Simulation summary

* K2BaBr4 [I-42d]: G₀W₀@r²SCAN, before the exciton theoretical G0W0 band gap without excitonic effects 7.15 eV